Zr(NMe2)4 adsorbed on 4H-SiC(0001), with one OH on each top Si atom (1.02 intact molecules per nm²) was studied in r2SCAN+rVV10 (remark: an idealized termination; at best metastable, as a reacted form is lower in r2SCAN+rVV10), where its adsorbate net charge from Bader analysis equals 0.20 e and its E_vac(after adsorption) − E_vac(before adsorption) equals -0.46 eV.
Within rev-vdW-DF2, Al(acac)I adsorbed on Al/Rh-terminated RhAl(110) (acac: acetylacetonate) (remark: a pose with a barely broken bond is lower; some starts fell apart, so it may be short-lived) is found to have a q_ads (Bader) of 0.68 e, a work function shift on adsorption at 1 adsorbate per 1.01 nm² of -1.06 eV and a maximum harmonic vibrational wavenumber of the adsorbate of 3119 1/cm.
Within r2SCAN+rVV10, Mo(110) with adsorbed MoO2Cl2 and no other surface species or termination layer (0.89 intact molecules per nm²) (remark: partly dissociated, with a bond stretched by over 18%; at best metastable, as a reacted form is lower in r2SCAN+rVV10) is found to have an adsorbate net charge from Bader analysis of -2.41 e and an adsorbate-induced work-function shift, Δφ of -0.19 eV.
Within r2SCAN+rVV10, atomic H adsorbate on non-crystalline SiO2 with 4.1 OH per nm² (areal density of adsorbates: 0.69 nm⁻²) (remark: one small patch, and a learned potential made the glass; the surface is metastable, as it has a lower form) is found to have an adsorbate net charge from Bader analysis of 0.01 e, an E_vac(after adsorption) − E_vac(before adsorption) of 0.00 eV and a magnitude of the net Hirshfeld spin moment on the adsorbate of 0.87 μ_B.
CH2OH on Rh(211) was studied in rev-vdW-DF2, where its q_ads (Bader) equals -0.05 e, its work function shift on adsorption at 1 adsorbate per 1.07 nm² equals -0.28 eV and its maximum harmonic vibrational wavenumber of the adsorbate equals 3388 1/cm.
Cl(ads) on bare Cu2O(111), atomic adsorption (areal density of adsorbates: 0.81 nm⁻²) was studied in r2SCAN+rVV10 (remark: a self-trapped state could be lower; the gap nearly closes, so it's sensitive to the cell and method; distant slab atoms move, so it may depend on the cell's size; the surface is metastable, as it has a lower form), where its adsorbate net charge from Bader analysis equals -0.57 e, its E_vac(after adsorption) − E_vac(before adsorption) equals 0.47 eV and its magnitude of the net Hirshfeld spin moment on the adsorbate equals 0.02 μ_B.
Within r2SCAN+rVV10, TiCl4 adsorbed on GaAs(110) with one OH on each top Ga and one H on each top As (0.74 intact molecules per nm²) (remark: the surface is metastable, as it has a lower form; at best metastable, as a reacted form is lower in r2SCAN+rVV10) is found to have an adsorbate net charge from Bader analysis of -0.13 e and an E_vac(after adsorption) − E_vac(before adsorption) of 0.71 eV.
BHOC(CH3)(CHC(CH3)(O)) adsorbed on Co(0001) was studied in rev-vdW-DF2, where its q_ads (Bader) equals -0.84 e, its work function shift on adsorption at 1 adsorbate per 0.85 nm² equals -0.87 eV and its maximum harmonic vibrational wavenumber of the adsorbate equals 3020 1/cm.
Within r2SCAN+rVV10, MoF6 on unpassivated TiN(100) (0.86 intact molecules per nm²) is found to have an adsorbate net charge from Bader analysis of -1.68 e and an adsorbate-induced work-function shift, Δφ of 2.33 eV.
Within rev-vdW-DF2, cyclo[CCH(O)CHCHCH] adsorbed on Ru(10-15) is found to have a q_ads (Bader) of -1.08 e, a work function shift on adsorption at 1 adsorbate per 1.35 nm² of -0.34 eV and a maximum harmonic vibrational wavenumber of the adsorbate of 3060 1/cm.
Within r2SCAN+rVV10, O2-adsorbed hydroxylated bixbyite Y2O3 (111) surface, 3.1 bridging OH groups/nm² (0.52 intact molecules per nm²) (remark: the gap nearly closes, so it's sensitive to the cell and method) is found to have an adsorbate net charge from Bader analysis of -0.11 e, an E_vac(after adsorption) − E_vac(before adsorption) of 0.00 eV and a magnitude of the net Hirshfeld spin moment on the adsorbate of 1.86 μ_B.
Within r2SCAN+rVV10, H2S on clean Si(100)-p(2×2) with buckled dimers (0.85 intact molecules per nm²) (remark: at best metastable, as a reacted form is lower in r2SCAN+rVV10) is found to have an adsorbate net charge from Bader analysis of 0.01 e and an E_vac(after adsorption) − E_vac(before adsorption) of -0.46 eV.
SiH3(NMe2) adsorbed on bare NiAl(110) (1.08 intact molecules per nm²) was studied in r2SCAN+rVV10, where its adsorbate net charge from Bader analysis equals -0.39 e and its adsorbate-induced work-function shift, Δφ equals -1.13 eV.
W(110) with adsorbed GaCl3 and no other surface species or termination layer (0.88 intact molecules per nm²) was studied in r2SCAN+rVV10 (remark: at best metastable, as a reacted form is lower in r2SCAN+rVV10), where its adsorbate net charge from Bader analysis equals -0.85 e and its adsorbate-induced work-function shift, Δφ equals -0.07 eV.
Within r2SCAN+rVV10, the HCOOH/m-HfO2(-111) adsorption system, fluorinated surface with 18.3 fluorine atoms/nm² (0.76 intact molecules per nm²) (remark: the surface is metastable, as it has a lower form; a bond of the surface opens) is found to have an adsorbate net charge from Bader analysis of 0.08 e and an E_vac(after adsorption) − E_vac(before adsorption) of -0.52 eV.
Within r2SCAN+rVV10, SiMe3(NMe2) adsorbed on hydroxylated bixbyite In2O3(111), with 3.4 bridging OH per nm² (0.56 intact molecules per nm²) is found to have an adsorbate net charge from Bader analysis of 0.05 e and an E_vac(after adsorption) − E_vac(before adsorption) of -0.22 eV.
CF2 precursor or reactant on an unpassivated cubic TaN (100) surface, distorted (0.65 intact molecules per nm²) was studied in r2SCAN+rVV10 (remark: the thin slab distorts; the surface is metastable, as it has a lower form; at best metastable, as a reacted form is lower in r2SCAN+rVV10), where its adsorbate net charge from Bader analysis equals -0.92 e and its adsorbate-induced work-function shift, Δφ equals 0.62 eV.
Me2AlCl on bare Ti(0001) (0.84 intact molecules per nm²) was studied in r2SCAN+rVV10 (remark: the slab's magnetism is unchecked; the slab's magnetism is probably much exaggerated; at best metastable, as a reacted form is lower in r2SCAN+rVV10; some Bader basins are ill defined), where its adsorbate net charge from Bader analysis equals -1.97 e.
Within r2SCAN+rVV10, Cu(111) with adsorbed AsH3 and no other surface species or termination layer (1.14 intact molecules per nm²) is found to have an adsorbate net charge from Bader analysis of 0.14 e and an adsorbate-induced work-function shift, Δφ of -0.78 eV.
ZrCp(NMe2)3 adsorbed on bare C54-TiSi2(001) (0.64 intact molecules per nm²) was studied in r2SCAN+rVV10 (remark: the thin slab distorts; the surface is metastable, as it has a lower form; at best metastable, as a reacted form is lower in r2SCAN+rVV10), where its adsorbate net charge from Bader analysis equals -0.39 e and its adsorbate-induced work-function shift, Δφ equals -0.84 eV.
TaCl5 on the AlN(0001) surface with 3/4 ML NH2 and 1/4 ML NH3 on the top Al atoms (1.00 intact molecules per nm²) was studied in r2SCAN+rVV10 (remark: the slab has an unscreened polarization field), where its adsorbate net charge from Bader analysis equals -0.10 e and its E_vac(after adsorption) − E_vac(before adsorption) equals 0.61 eV.
Within r2SCAN+rVV10, SiH2(NMe2)2 adsorbed on bare anatase TiO2(101) (0.86 intact molecules per nm²) (remark: partly dissociated, with a bond stretched by over 18%) is found to have an adsorbate net charge from Bader analysis of 0.38 e and an E_vac(after adsorption) − E_vac(before adsorption) of -0.67 eV.
Within r2SCAN+rVV10, BMe3 adsorbed on Si0.5Ge0.5(100)-(2×1), with one H on each dimer atom (0.82 intact molecules per nm²) (remark: one random arrangement of the alloy) is found to have an adsorbate net charge from Bader analysis of -0.03 e and an E_vac(after adsorption) − E_vac(before adsorption) of -0.04 eV.
CH2CC on the Si-terminated (110) surface of Mo5Si3 was studied in rev-vdW-DF2, where its q_ads (Bader) equals -1.48 e, its work function shift on adsorption at 1 adsorbate per 1.01 nm² equals -0.21 eV and its maximum harmonic vibrational wavenumber of the adsorbate equals 3097 1/cm.
TaCp adsorbed on Al-terminated Al3Ta(110) was studied in rev-vdW-DF2, where its q_ads (Bader) equals -0.42 e, its work function shift on adsorption at 1 adsorbate per 1.4 nm² equals -0.14 eV and its maximum harmonic vibrational wavenumber of the adsorbate equals 3158 1/cm.
AlMe2(OiPr) adsorbed on hydroxylated α-Al2O3(0001), with 15.3 bridging OH per nm² (coverage 0.73 per nm², intact) was studied in r2SCAN+rVV10, where its adsorbate net charge from Bader analysis equals 0.07 e and its E_vac(after adsorption) − E_vac(before adsorption) equals 0.72 eV.
Within rev-vdW-DF2, CH3CH adsorption on Si-terminated MnP-type RhSi(011), axes ordered b < a < c is found to have a q_ads (Bader) of -0.74 e, a work function shift on adsorption at 1 adsorbate per 1.58 nm² of -0.17 eV and a maximum harmonic vibrational wavenumber of the adsorbate of 2986 1/cm.
Within r2SCAN+rVV10, atomic F adsorbed on hydroxylated wurtzite ZnO(0001), with 5.6 bridging OH per nm² (areal density of adsorbates: 0.92 nm⁻²) (remark: a self-trapped state could be lower; the gap nearly closes, so it's sensitive to the cell and method; the slab has an unscreened polarization field) is found to have an adsorbate net charge from Bader analysis of -0.80 e, an E_vac(after adsorption) − E_vac(before adsorption) of 0.48 eV and a magnitude of the net Hirshfeld spin moment on the adsorbate of 0.00 μ_B.
Within rev-vdW-DF2, Ru(CO)3 on the Al-terminated (100) surface of RuAl is found to have a q_ads (Bader) of -1.82 e, a work function shift on adsorption at 1 adsorbate per 1.07 nm² of 1.36 eV and a maximum harmonic vibrational wavenumber of the adsorbate of 1935 1/cm.
Within r2SCAN+rVV10, atomic N adsorbate on non-crystalline InGaZnO4 with 6.9 OH per nm² (areal density of adsorbates: 0.86 nm⁻²) (remark: one small patch, and a learned potential made the glass; the surface is metastable, as it has a lower form; a bond of the surface opens) is found to have an adsorbate net charge from Bader analysis of -0.49 e, an E_vac(after adsorption) − E_vac(before adsorption) of 0.12 eV and a magnitude of the net Hirshfeld spin moment on the adsorbate of 0.63 μ_B.
atomic H adsorbed on Ni/Si-terminated NiSi(010) (axes b < a < c) was studied in rev-vdW-DF2, where its q_ads (Bader) equals -0.63 e, its work function shift on adsorption at 1 adsorbate per 1.16 nm² equals 0.00 eV and its maximum harmonic vibrational wavenumber of the adsorbate equals 2013 1/cm.
Within rev-vdW-DF2, CHNH2/HfSi(210) (Si termination, lattice parameters b < c < a) is found to have a q_ads (Bader) of -1.15 e, a work function shift on adsorption at 1 adsorbate per 1.07 nm² of -0.67 eV and a maximum harmonic vibrational wavenumber of the adsorbate of 3416 1/cm.